{"compound": "ordered GaSb0.5P0.5", "space_group": "P-4m2", "method": "MACE-MPA-0 (machine-learned potential)", "energy of mixing from GaP and GaSb in the F-43m structure [meV/atom]": 51.20}
{"compound": "Ga4SbP3", "space_group": "P-43m", "method": "PET-MAD-S 1.6 (machine-learned potential)", "energy of mixing from GaP and GaSb in the F-43m structure [meV/atom]": 66.12}